According to r²SCAN+rVV10, C16H6Cl2N4 (P21/c) has a nearest neighbours (C–H) of 1.08 Å, a nearest neighbours (C–N) of 1.29 Å, a nearest neighbours (C–C) of 1.38 Å and a nearest neighbours (C–Cl) of 1.73 Å.
According to r2SCAN, VWMo3 (Cmcm) has a nearest neighbours (V–Mo) of 2.68 Å, a nearest neighbours (Mo–Mo) of 2.70 Å and a nearest neighbours (W–Mo) of 2.70 Å.